Simulation summary

formula  system  method  remark  result
amorphous SiO2 film surface with an areal OH density of 4.1/nm²  bis(2,4-dimethylpentadienyl)ruthenium adsorbed on a full inhibitor layer of acetic acid (bound by AcOH + OH* → C2H3O2* + H2O; 3.4 per nm²), A = 1.45 nm² per cell  transition-state theory on HSE06-D3(BJ)//r2SCAN+rVV10  not checked against measurements; one patch of a glass that a learned potential made; the slab has a lower form; with estimated vibrations  molecular desorption activation energy from the local Arrhenius slope at 250 °C 0.70 eV; log10 of the molecular desorption rate constant in s⁻¹ at 150 °C 10.6; log10 of the molecular desorption rate constant in s⁻¹ at 250 °C 12.2
bare W(110)  MoCl5 adsorbed on a full inhibitor layer of isopropanol (bound by iPrOH → C3H7O* + ½ H2; 4.0 per nm²), 1.48 nm² cell  transition-state theory on r2SCAN+rVV10  not checked against measurements; the inhibitors move aside, over an unknown barrier; with estimated vibrations  molecular desorption activation energy from the local Arrhenius slope at 400 °C 4.90 eV; log10 of the desorption prefactor of the molecularly adsorbed species in s⁻¹ at 400 °C 18.7; log10 of the molecular desorption rate constant in s⁻¹ at 250 °C -28.6; log10 of the molecular desorption rate constant in s⁻¹ at 400 °C -18.0; log10 of the molecular desorption rate constant in s⁻¹ at 550 °C -11.4
amorphous Si3N4 with F and NH surface densities of 4.3 and 4.3 nm⁻², respectively  Mo(CO)6 adsorbed, A = 1.16 nm² per cell  transition-state theory on r2SCAN+rVV10  not checked against measurements; one patch of a glass that a learned potential made; the slab has a lower form  molecular desorption activation energy from the local Arrhenius slope at 250 °C 0.49 eV; log10 of the desorption prefactor of the molecularly adsorbed species in s⁻¹ at 250 °C 16.8; log10 of the molecular desorption rate constant in s⁻¹ at 150 °C 11.0; log10 of the molecular desorption rate constant in s⁻¹ at 250 °C 12.1; log10 of the molecular desorption rate constant in s⁻¹ at 350 °C 12.8
amorphous Al2O3 film surface with an areal OH density of 7.2/nm²  methanethiol adsorbed, A = 1.11 nm² per cell  transition-state theory on ωB97M-V//r2SCAN+rVV10  not checked against measurements; one patch of a glass that a learned potential made; the slab has a lower form  molecular desorption activation energy from the local Arrhenius slope at 250 °C 0.67 eV; log10 of the molecular desorption rate constant in s⁻¹ at 150 °C 8.6; log10 of the molecular desorption rate constant in s⁻¹ at 250 °C 10.2; log10 of the molecular desorption rate constant in s⁻¹ at 350 °C 11.2; log10 of the molecular desorption rate constant in s⁻¹ at 450 °C 11.9